PBE0-D3(BJ) predicts that the gas-phase reaction MnCp(CO)2(PMe3) → MnCp(CO)2 + PMe3 has a reactant Mn-P distance to the leaving group of 2.187 angstrom, a total Mayer-Wiberg bond order to the leaving ligand of 0.64, a relaxed bond stiffness (inverse compliance) of the bond being cleaved of 196 N/m, a sum of Bader atomic charges over the leaving ligand in the reactant of 0.21 e and a De (frozen fragment geometries) of 252 kJ/mol.
r2SCAN+rVV10//rev-vdW-DF2 predicts that C2H6_ads → C2H5_ads + H_ads on silicon-terminated CoSi2(111) (remark: not checked against measurements) has a reaction energy for separately adsorbed reactants and products of -0.37 eV.
optB88-vdW on rev-vdW-DF2 geometries gives an ordered monolayer of the thiol C2H6S (R-SH → RS* + ½ H2, R = ethyl) on unmodified silver (111) (3.97 molecules per nm², 2 per cell) (remark: not checked against measurements; without the metal adatoms that real thiolates bind) a monolayer formation energy per molecule from the uncoated substrate and the vapor (negative values favorable) of -0.86 eV.
r2SCAN+rVV10 gives Hf(NMe2)4 adsorbed on fluorinated monoclinic ZrO2(-111), with 18.0 F per nm² (coverage 0.75 per nm², intact) (remark: the surface is metastable, as it has a lower form; a bond of the surface opens) a d_min(N_ads-Zr_surf) of 2.22 angstrom, a d_min(Hf_ads-F_surf) of 2.22 angstrom, a largest Δd(Hf-N) on adsorption of 0.349 angstrom, a largest Δd(C-N) on adsorption of 0.034 angstrom and a largest Δd(C-H) on adsorption of -0.014 angstrom.
DFT-r2SCAN gives amorphous ternary In-Zn-O oxide, In:Zn = 5:1 by atom count (remark: a learned potential made the glass) a mean In–O bond length, d(In–O) of 2.181 angstrom, a mean Zn–O bond length, d(Zn–O) of 2.024 angstrom, a mean CN(In) of 5.50, a mean CN(Zn) of 4.30 and a mean CN(O) of 3.74.
rev-vdW-DF2 gives interstitial C in the Ir(100) subsurface (1.7 C atoms/nm², most stable site 2.15 to 4.3 Å deep) (remark: the real surface reconstructs, unlike this one) a maximum host-atom displacement Δr_max of 0.20 angstrom and a host deformation energy of 0.85 eV.
DD-r2SCAN gives interstitial F next to interstitial H in InGaZnO4 (P2/m) (with its cations ordered, net spin 2 μB at charge +2 and 1 μB at charge +1) (remark: the same atoms are lower as another defect; from an extrapolated curve; such barriers missed their lab check, and real ones can be far lower) a classical electron-capture energy barrier from the crossing of the configuration-coordinate curves, initial charge +2 of 0.96 eV, a Marcus barrier height for electron trapping at the defect with charge +2 of 0.92 eV, a classical hole capture barrier at charge +1 from the configuration coordinate diagram of 0.06 eV and a Marcus hole-capture barrier, q = +1 of 0.06 eV.
DFT-HSE06 predicts that a Si dangling bond (backed by three C) with B in place of the Si near the interface of SiO2 on the polar faces of 4H-SiC (0.8 Å into the 4H-SiC from interface 1, the Si face, (0001), of 4H-SiC against SiO2) (remark: one site in one model; not checked against measurements) has a passivation reaction energy (negative if exothermic) exchanging atoms with α-rhombohedral B and Si (Fermi level at mid-gap of 4H-SiC) of -0.42 eV.
DFT-r2SCAN gives Mg_Hf in baddeleyite-type HfO2 (charge 0, C1 symmetry, atom: the defect's O, with 1 O, 2 Hf and 1 Mg as neighbours) a largest wavenumber from the one-atom partial Hessian (rest of the lattice frozen) of 635 cm^-1, a ν̃_E (intermediate-stiffness axis, all other atoms fixed) of 546 cm^-1 and an Einstein wavenumber along the softest principal axis (all other atoms fixed) of 297 cm^-1.
LDA on r2SCAN+rVV10 geometries predicts that an orthorhombic (Pca2_1) HfO2(001) ferroelectric capacitor with Ta-terminated TaN(111) electrodes at zero bias (8 cation planes thick, rock-salt TaN strained to fit the film, abrupt single-domain model, polarization counted from cubic fluorite) (remark: not checked against measurements; an electrode reconstructed) has a normal component of the electric field within the film (negative if directed against the polarisation) of 3.4 MV/cm.
PBEsol + Boltzmann transport with a constant mean free path predicts that CaGaSn (P63/mmc) (r2SCAN structure) (remark: the same calculation in r2SCAN missed its lab check; a component's sign depends on the scattering that is assumed) has a normal Hall coefficient at 295 K (low field along a, negative for n-type conduction) of -29.8 ×10⁻¹⁰ m³/C, a low-field ordinary Hall coeff. (295 K, B ∥ c, n-type negative) of -27.1 ×10⁻¹⁰ m³/C and a directional mean of the ordinary Hall coefficient for ωcτ ≪ 1 at 295 K (RH < 0 for electrons) of -28.9 ×10⁻¹⁰ m³/C.
RPBE//rev-vdW-DF2 predicts that CH3C adsorbed on the (110) facet of Mo3Si with Si as the terminating layer (remark: the same calculation in rev-vdW-DF2 missed its lab check) has a ΔE_form (ref. CH4(g) and H2(g)) of 2.43 eV.
PBE0-D3(BJ) predicts that the gas-phase reaction P(CH3)3 → P(CH3)2 + CH3 has an enthalpy of reaction at 298 K of 300.8 kJ/mol and an entropy of reaction at 298 K and 1 bar of 173 J/(mol K).
PBE0-D3(BJ)//ωB97X-D3(BJ) predicts that the gas-phase EI fragmentation BFBr2 + e⁻ → [BFBr]⁺ + Br + 2e⁻ (remark: not checked against measurements) has a thermochemical threshold Eth(0 K) of 12.07 eV.
B3LYP-D4/C-PCM predicts that the second transition state in the aqueous cleavage of the Si-H bond of Si(SiH3)(NH2)(OH)-H (a cluster model of silicon with nitrogen) by OH⁻ (3 further explicit waters, etchant at 1 mol/L, associative path; at this point: Si-H breaks and 2 H transfers) has a r(Si–H_leaving) of 2.369 angstrom and an imaginary frequency magnitude of 481 cm^-1.
DFT-r2SCAN gives the V_O-V_O associate in wurtzite OZn (P6_3mc, #186) (net spin 1 μB at charge +3 and 0 μB at charge +2) (remark: one charge is never the lowest (negative U); the pair isn't bound at some charges; one charge would lose its carrier to a band; such barriers missed their lab check, and real ones can be far lower) a classical electron-capture energy barrier from the crossing of the configuration-coordinate curves, initial charge +3 of 0.28 eV and a classical hole capture barrier at charge +2 from the configuration coordinate diagram of 0.55 eV.
LAK ΔSCF on r2SCAN geometries gives a Hf atom (bonded to 6 O at 2.03 to 2.33 Å; 2.9 Å into the monoclinic HfO2(010) from the electrode's outer plane) in a stack of monoclinic HfO2(010) between Mo(110) electrodes (remark: atoms' shifts narrowly missed their lab check; one small model of the interface; a final state screened by an electron from the metal, up to 1 eV under the poorly screened one; the oxide's binding energies are probably too high) a Hf 4f chemical shift with respect to HfF4 vapour (solid's binding energy from the Fermi level, vapour's from the vacuum level) of -8.91 eV.
HSE06-D3(BJ)//r2SCAN+rVV10 predicts that the reaction NH2* + H* → NH3(g) (recombinative desorption) at two neighbouring top atoms (Sc-NH2 and Ga-H) on H/GaN(0001), with the reaction site excluded from the H coverage (H on three top atoms in four, 1.05 nm² cell) (remark: r2SCAN+rVV10 missed its lab check on barriers; the surface rearranged as it relaxed) has an activation energy Ea of 2.27 eV, an Eb,rev referenced to the adsorbed products of 0.67 eV and a maximum uphill energy along the full pathway through desorption, from any state to any later one of 3.20 eV.
transition-state theory on rev-vdW-DF2//r2SCAN+rVV10 predicts that the reaction Ru(EtCp)2 → Ru(EtCp)* + EtCp* (Ru(EtCp)2 = bis(ethylcyclopentadienyl)ruthenium) at a full inhibitor layer of 3-hexyne (bound by hexyne → C6H9* + ½ H2; 3.4 per nm²), less one molecule per cell, on bare Co(0001) slab (1.47 nm² cell, gas at 10 Pa) (remark: not checked against measurements; from a constrained structure, not a true saddle; with estimated vibrations) has a log10 of the rate constant from the adsorbed state in s⁻¹ at 250 °C of -13.7.
DFT-r2SCAN predicts that the two-terminal structure with fcc Ir(111) leads joined by a bcc Ta(110) film of 4 atomic layers (listed from the bottom up, matched at 6:5:6 surface cells, strained by up to 0.9%, each crystal's close-packed rows turned from the last one's by 19° then 19°, the two leads twinned) (remark: an idealized interface) has an Ir–Ta interlayer distance (Ir underneath) of 2.30 angstrom and a shortest Ir-Ta nearest-neighbor distance between the lower Ir slab and the Ta of 2.51 angstrom.
rev-vdW-DF2 predicts that the band of the bend of SiH bonded to three Si (the higher in wavenumber of 2 such; one mode per cell) at the reacting site after the step BH3(g) + H* → BH2* + H2(g) (at a surface Ge atom next to Si) on Si(001)(2×1)-H (2.4 nm² cell) (remark: the product may have lower forms) has a harmonic vibrational frequency of 667 cm^-1.
PBE0-D3(BJ) gives the gas-phase reaction In(iPr-fmd)3 → In(iPr-fmd)2 + iPr-fmd (iPr-fmd: N,N'-diisopropylformamidinato) (remark: not checked against measurements) a bond strength as the dissociation enthalpy at T = 298 K of 331.7 kJ/mol and an entropy of reaction at 298 K and 1 bar of 254 J/(mol K).
HSE06-D3//r2SCAN+rVV10 predicts that Ta(NMe2)5 adsorbed on amorphous SiO2 with 4.1 OH per nm² (coverage 0.69 per nm², reacted: TaC10H31N5 (with H from the surface, on O)) (remark: the same calculation in r2SCAN+rVV10 missed its lab check; one small patch, and a learned potential made the glass; the surface is metastable, as it has a lower form; other products may be lower) has a reactive adsorption energy from the gas (negative if exothermic) of -2.14 eV.
binary-encounter-Bethe (BEB) theory on Hartree-Fock orbitals with an ωB97M-V threshold predicts that gaseous CrOCl2 (name: dichlorooxochromium) (remark: not checked against measurements; its ionization threshold is unsure; Hartree-Fock's electronic state may differ from DFT's) has a Maxwellian electron-impact ionization rate coefficient at Te = 2 eV of 1.5e-16 m³/s, a Maxwellian electron-impact ionization rate coefficient at Te = 3 eV of 1.5e-15 m³/s, a Maxwellian electron-impact ionization rate coefficient at Te = 5 eV of 1.1e-14 m³/s and a Maxwellian electron-impact ionization rate coefficient at Te = 10 eV of 6.5e-14 m³/s.
rev-vdW-DF2 predicts that C2H6_ad → C2H5_ad + H_ad on δ-Ni2Si (100) (Ni-terminated, axes b < a < c) has a carbon-hydrogen distance in the activated complex (bond being broken) of 1.70 angstrom, a modulus of the imaginary harmonic frequency of the transition structure on a rigid slab of 791 cm^-1, a transition-state net Bader charge of the adsorbate of -0.14 e and a ZPE correction to the forward barrier of -0.15 eV.
HSE06 on r2SCAN geometries predicts that an In atom (bonded to 5 O; 3.03 Å from the defect) at interstitial H (charge -1; as H on metal; nearest metals Zn at 1.6 Å, In at 1.9 Å, In at 3.0 Å, Zn at 3.3 Å and Zn at 3.3 Å) in amorphous In-Ga-Zn oxide (In:Ga:Zn = 2:2:1) (remark: such values missed their lab check, which had only other elements; a learned potential made the glass; usually not the lowest form at this charge; includes a lasting rearrangement of the glass) has a QCC C_Q for In-115 of 337 MHz.
HSE06 ΔSCF on r2SCAN geometries predicts that a Ga atom (with a share of the trapped electrons; neighbours O at 1.86, 1.87 and 1.90 Å; nearest metal In at 2.57 Å; 1.85 Å from the defect) at an O vacancy holding one H (charge -1; as H on metal; the missing O was bonded to 2 In, 1 Ga and 1 Zn; nearest metals Ga at 1.9 Å, Zn at 1.9 Å, In at 2.1 Å, In at 2.3 Å and In at 3.7 Å) in amorphous mixed oxide of indium, gallium and zinc in the atomic proportions 3:1:2 (remark: not checked against measurements; a learned potential made the glass; metals trap two of the electrons, and in HSE06 such forms are almost never as stable as charge +1; without the cell's charged background, about 0.2 eV higher per unit of positive charge) has a Ga 2p core-level shift (CLS) from the mean Ga binding energy in the pristine film of -0.44 eV.
DLPNO-CCSD(T)/CBS//B3LYP-D4 plus ωB97M-V/SMD solvation predicts that H3O⁺-assisted Si–O bond cleavage by HF in the low-k organosilicate cluster model Si(OSiH3)2(CH3)-OSiH3 in aqueous solution (3 further explicit waters, etchant at 1 mol/L, its parts already together, direct path with no adduct) (remark: this method missed its lab check) has a reactant-complex free energy at 25 °C, referenced to the free reactants of 34.7 kJ/mol, a ΔG‡ relative to separated reactants (Si–F forming, Si–O breaking, 3 H transfers, 25 °C) of 91.7 kJ/mol and a ΔG(separated reactants → product complex) at 25 °C of 21.6 kJ/mol.
B3LYP-D4/C-PCM with no outer waters gives the [Ta(C7H5O2)(OH)4(H2O)] species in an aqueous medium (distorted octahedral, singlet, ligand bound by 1 carboxyl O; ligand, in any protonation state: benzoate) a highest ν_harm of 3830 cm^-1.
r2SCAN+rVV10 predicts that a Hf atom (bonded to 4 Br, and to N of the surface) of intact adsorbed HfBr4 on clean TiN(100) slab (coverage 0.86 per nm²) has a Hf-Br bond distance of 2.60 angstrom, a Hf–N(surf) bond length of 2.03 angstrom and a perpendicular height above the outermost heavy atom of the adsorbate-free substrate of 2.2 angstrom.
DFT-r2SCAN gives C_Al in wurtzite AlN (P6_3mc, #186) (charge -1, C relaxed off the site) a minimum carbon–nitrogen separation within the combined coordination environment of C and its starting site of 1.58 angstrom, a C–N stretching force constant for the nearest N among the neighbors of C and of its initial site of 3.8 eV/Å², a C–N distance for the 2nd to 3rd nearest N atoms among the neighbors of C and of its initial site of 1.60 angstrom, a longitudinal force constant between C and each of the 2nd to 3rd nearest N atoms neighboring it or its starting site of 3.7 eV/Å², an interatomic distance from C to each of its 2 nearest Al among the neighbours of C and of its original site of 2.22 angstrom and a k_stretch(C–Al) for the 2 nearest Al neighbouring C or its starting site of 3.5 eV/Å².
rev-vdW-DF2 predicts that solid Al(C5H7O3)3 (C5H7O3 has SMILES COC(=O)C=C(C)[O-]) (molecular crystal, space group P-1, 2 formula units per primitive cell) has a d_avg(Al–O) of 1.897 angstrom, a minimum intermolecular O–H distance of 2.39 angstrom, a nearest H–H distance between neighbouring molecules of 2.29 angstrom, a minimum intermolecular C–H distance of 2.86 angstrom and a minimum intermolecular Al–C distance of 4.34 angstrom.